Simulation summary

## α-Al2O3, calcium incorporated on the aluminum sublattice complexed with silicon incorporated on the aluminum sublattice (Ca(Al)–Si(Al)), charge +2, spin 1, about C1 symmetry, nucleus: O with 4 Al at 1.87 to 2.20 Å and 1 O at 2.15 Å, with the most spin
DD-PBE0 on HSE06 geometries results
isotropic ¹⁷O hyperfine coupling a: -30.9 MHz
axial ¹⁷O hyperfine coupling b (A∥ = a + 2b): -46.1 MHz
quadrupole coupling eQVzz/h of ¹⁷O: -9.86 MHz
net spin on the atom (in its Voronoi cell): 0.563 electrons

## zircon-type HfSiO4, lanthanum incorporated on the hafnium sublattice complexed with a hydrogen interstitial defect (La(Hf)–H(i)), charge -1, spin 1/2, about C1 symmetry, nucleus: O with 1 Si at 1.64 Å and 2 Hf at 2.12 to 2.20 Å, 2.14 Å from the atom with the most spin
HSE06 hybrid DFT results
remark: this charge is never the stable one
isotropic ¹⁷O hyperfine coupling a: -26.3 MHz
axial ¹⁷O hyperfine coupling b (A∥ = a + 2b): -8.16 MHz
quadrupole coupling eQVzz/h of ¹⁷O: 2.84 MHz
field-gradient asymmetry η: 0.83
net spin on the atom (in its Voronoi cell): 0.044 electrons
net s spin on the atom (in its PAW sphere): 0.003 electrons

## β-Ga2O3 [C2/m], calcium incorporated on the gallium sublattice complexed with indium incorporated on the gallium sublattice (Ca(Ga)–In(Ga)), charge 0, spin 1/2, on the Ga site with 6 O at a mean 2.00 Å and the Ga site with 6 O at a mean 2.00 Å, about C1 symmetry, nucleus: O with 3 Ga at 1.84 to 1.97 Å, 2.79 Å from the atom with the most spin
HSE06 hybrid DFT results
isotropic ¹⁷O hyperfine coupling a: -13.1 MHz
axial ¹⁷O hyperfine coupling b (A∥ = a + 2b): -10.8 MHz
quadrupole coupling eQVzz/h of ¹⁷O: 4.25 MHz
field-gradient asymmetry η: 0.51
net spin on the atom (in its Voronoi cell): 0.060 electrons
net s spin on the atom (in its PAW sphere): 0.002 electrons

## rutile GeO2 [P42/mnm], cobalt incorporated on the germanium sublattice (Co(Ge)), charge -2, spin 3/2, about D2h symmetry, nucleus: O with 2 Ge at 1.81 Å and 1 Co at 2.01 Å, 2.01 Å from the atom with the most spin, mean of 2 alike
DD-PBE0 on HSE06 geometries results
isotropic ¹⁷O hyperfine coupling a: -21.9 MHz
axial ¹⁷O hyperfine coupling b (A∥ = a + 2b): -1.94 MHz
quadrupole coupling eQVzz/h of ¹⁷O: 6.78 MHz
net spin on the atom (in its Voronoi cell): 0.041 electrons

## bixbyite Y2O3, germanium incorporated on the yttrium sublattice complexed with silicon incorporated on the yttrium sublattice (Ge(Y)–Si(Y)), charge +1, spin 1/2, on the Y site with 6 O at a mean 2.28 Å and the Y site with 6 O at a mean 2.28 Å, about C1 symmetry, nucleus: O with 1 Ge at 1.89 Å and 3 Y at 2.37 to 2.47 Å, 1.89 Å from the atom with the most spin
PBEsol on HSE06 geometries results
remark: this charge is never the stable one
isotropic ¹⁷O hyperfine coupling a: -59.3 MHz
axial ¹⁷O hyperfine coupling b (A∥ = a + 2b): -15.7 MHz
quadrupole coupling eQVzz/h of ¹⁷O: -4.72 MHz
net spin on the atom (in its Voronoi cell): 0.107 electrons

## monoclinic HfO2 [P21/c], fluorine incorporated on the oxygen sublattice complexed with lanthanum incorporated on the hafnium sublattice (F(O)–La(Hf)), charge +1, spin 1/2, on the O site with 3 Hf at a mean 2.08 Å, about C1 symmetry, nucleus: O with 1 O at 2.09 Å and 4 Hf at 2.21 to 2.46 Å, 2.09 Å from the atom with the most spin
r²SCAN on HSE06 geometries results
remark: in a test radical the isotropic part was over 25% off the all-electron value
isotropic ¹⁷O hyperfine coupling a: -91.8 MHz
axial ¹⁷O hyperfine coupling b (A∥ = a + 2b): -69.2 MHz

## zircon (ZrSiO4), nitrogen incorporated on the oxygen sublattice (N(O)), charge +3, spin 1, about C1 symmetry, nucleus: O with 1 N at 1.29 Å, 1 Si at 1.77 Å and 1 Zr at 2.71 Å, 1.29 Å from the atom with the most spin
DD-PBE0 on HSE06 geometries results
remark: this charge is never the stable one; a lower, rearranged state exists
isotropic ¹⁷O hyperfine coupling a: -18.0 MHz
axial ¹⁷O hyperfine coupling b (A∥ = a + 2b): 13.8 MHz
quadrupole coupling eQVzz/h of ¹⁷O: -9.81 MHz
net spin on the atom (in its Voronoi cell): 0.301 electrons

## alpha-quartz SiO2 [P3221], B on Si's site next to interstitial Li, charge -1, spin 1/2, about C1 symmetry, nucleus: O with 2 Si at 1.60 to 1.66 Å, 1.66 Å from the atom with the most spin
HSE06 hybrid DFT results
remark: this charge is never the stable one
isotropic ¹⁷O hyperfine coupling a: -16.7 MHz
axial ¹⁷O hyperfine coupling b (A∥ = a + 2b): -2.00 MHz
quadrupole coupling eQVzz/h of ¹⁷O: -5.50 MHz
field-gradient asymmetry η: 0.35
net spin on the atom (in its Voronoi cell): 0.015 electrons
net s spin on the atom (in its PAW sphere): 0.002 electrons

## A-type La2O3, manganese incorporated on the lanthanum sublattice (Mn(La)), charge +2, spin 1, about C3v symmetry, nucleus: O with 1 Mn at 1.68 Å and 3 La at 2.72 to 2.85 Å, 1.68 Å from the atom with the most spin, mean of 3 alike
DD-PBE0 on HSE06 geometries results
isotropic ¹⁷O hyperfine coupling a: -3.62 MHz
axial ¹⁷O hyperfine coupling b (A∥ = a + 2b): -9.85 MHz
quadrupole coupling eQVzz/h of ¹⁷O: -4.38 MHz
net spin on the atom (in its Voronoi cell): 0.040 electrons

## monoclinic ZrO2 [P21/c], Ga on Zr's site next to a vacancy of O, charge +2, spin 1/2, on the O site with 3 Zr at a mean 2.09 Å, about C1 symmetry, nucleus: O with 3 Zr at 2.02 to 2.26 Å, 2.54 Å from the atom with the most spin
r²SCAN on HSE06 geometries results
remark: in a test radical the isotropic part was over 25% off the all-electron value
isotropic ¹⁷O hyperfine coupling a: -22.5 MHz
axial ¹⁷O hyperfine coupling b (A∥ = a + 2b): -16.1 MHz

## antiferrodistortive SrTiO3, silver incorporated on the titanium sublattice (Ag(Ti)), charge -1, spin 1, about C1 symmetry, nucleus: O with 1 Ti at 1.88 Å, 1 Ag at 2.08 Å and 4 Sr at 2.59 to 2.92 Å, 2.08 Å from the atom with the most spin, mean of 3 alike
HSE06 hybrid DFT results
remark: some of the distortion may be the host's own
isotropic ¹⁷O hyperfine coupling a: -39.9 MHz
axial ¹⁷O hyperfine coupling b (A∥ = a + 2b): -14.7 MHz
quadrupole coupling eQVzz/h of ¹⁷O: -4.77 MHz
field-gradient asymmetry η: 0.05
net spin on the atom (in its Voronoi cell): 0.171 electrons
net s spin on the atom (in its PAW sphere): 0.011 electrons

## rutile TiO2 [P42/mnm], Mn on Ti's site, charge -1, spin 2, about D2h symmetry, nucleus: O with 2 Ti at 1.86 to 1.87 Å and 1 Mn at 2.09 Å, 2.09 Å from the atom with the most spin, mean of 2 alike
HSE06 hybrid DFT results
isotropic ¹⁷O hyperfine coupling a: -14.1 MHz
axial ¹⁷O hyperfine coupling b (A∥ = a + 2b): -1.03 MHz
quadrupole coupling eQVzz/h of ¹⁷O: -1.54 MHz
field-gradient asymmetry η: 0.66
net spin on the atom (in its Voronoi cell): 0.038 electrons
net s spin on the atom (in its PAW sphere): 0.006 electrons

## InGaZnO4 [P2/m], vacancy of O next to a vacancy of O, Ga and Zn ordered in rows, charge +1, spin 1/2, on the O site with 3 In and 1 Zn at a mean 2.12 Å and the O site with 3 In and 1 Zn at a mean 2.12 Å, about C2h symmetry, nucleus: O with 1 Ga at 1.95 Å and 3 In at 2.18 to 2.26 Å, 2.18 Å from the atom with the most spin, mean of 4 alike
DD-PBE0 on HSE06 geometries results
remark: this charge is never the stable one
isotropic ¹⁷O hyperfine coupling a: -21.1 MHz
axial ¹⁷O hyperfine coupling b (A∥ = a + 2b): -4.63 MHz
quadrupole coupling eQVzz/h of ¹⁷O: -1.64 MHz
net spin on the atom (in its Voronoi cell): 0.026 electrons

## ZnO, iridium incorporated on the zinc sublattice (Ir(Zn)), charge 0, spin 3/2, about C3v symmetry, nucleus: O with 4 Zn at 1.96 to 1.98 Å, 4.94 Å from the atom with the most spin, mean of 3 alike
HSE06 hybrid DFT results
isotropic ¹⁷O hyperfine coupling a: -0.95 MHz
axial ¹⁷O hyperfine coupling b (A∥ = a + 2b): -0.17 MHz
quadrupole coupling eQVzz/h of ¹⁷O: 0.34 MHz
field-gradient asymmetry η: 0.02
net spin on the atom (in its Voronoi cell): 0.002 electrons
net p spin on the atom (in its PAW sphere): 0.001 electrons

## sinoite (Si2N2O), aluminum incorporated on the silicon sublattice complexed with oxygen on the nitrogen site (Al(Si)–O(N)), charge +1, spin 1/2, about C1 symmetry, nucleus: O with 2 Si at 1.73 Å and 1 Al at 1.85 Å, part of the defect, 2.89 Å from the atom with the most spin
PBEsol on HSE06 geometries results
isotropic ¹⁷O hyperfine coupling a: 1.02 MHz
axial ¹⁷O hyperfine coupling b (A∥ = a + 2b): -0.17 MHz
quadrupole coupling eQVzz/h of ¹⁷O: 4.96 MHz
net spin on the atom (in its Voronoi cell): -0.001 electrons

## HfZrO4 [Pc], strontium incorporated on the hafnium sublattice complexed with a vacancy on the oxygen sublattice (Sr(Hf)–V(O)), polar orthorhombic phase, Hf and Zr in alternate (001) planes, charge +1, spin 1/2, on the O site with 2 Hf and 1 Zr at a mean 2.11 Å, about C1 symmetry, nucleus: O with 1 Hf at 2.11 Å, 2 Zr at 2.17 to 2.18 Å and 1 Sr at 2.72 Å, 2.67 Å from the atom with the most spin
PBEsol on HSE06 geometries results
remark: this charge is never the stable one
isotropic ¹⁷O hyperfine coupling a: -4.93 MHz
axial ¹⁷O hyperfine coupling b (A∥ = a + 2b): -4.66 MHz
net spin on the atom (in its Voronoi cell): 0.028 electrons